MnO(PO4) (Pnma, #62) / r2SCAN+U / shear modulus μ 55 GPa / elastic modulus 137 GPa
CaSnSe2 (Cmcm, #63) / optB86b-vdW / volume per atom 26.4 Å3/atom
KTl3Cr2V2Cl10F2 (110) surface (P1, #1) / r²SCAN / γ_surf 0.11 J m-2
NaInB2N2 (P63/mmc, #194) / r²SCAN / net magnetization 0.00 Bohr magnetons per atom
Al2F7 (R3m, #160) / r²SCAN / ΔH_f -3.44 eV/atom
Sb2O3 (Pccn) / r2SCAN+rVV10 / net magnetization 0.00 Bohr magnetons per atom
L12 LaPb3 / r²SCAN / calculated E_g 0.00 eV; vs observed: band gap 0 eV (Cu3Au type, a metal, no gap)
Ca2BiI (I41/amd, #141) / r2SCAN+rVV10 / ΔH_f -1.37 eV/atom
Mn2Ta3S6 (C2221) / r2SCAN+rVV10 (remark: the magnetic order is undecided) / net magnetization 0.00 Bohr magnetons per atom
Ti5SiSb3 (Pnma) / r²SCAN / incompressibility 109 GPa
RbTaNb2O8 (100) surface (P2/c, #13) / band alignment in G0W0 (on r2SCAN's bands) / E_vac − E_VBM (G0W0, lowest-energy surface) 4.82 eV / electron affinity χ at the G_0W_0 level -0.86 eV
TiRu3 (Pm-3m), (221) surface / r²SCAN / γ_surf 2.47 J m-2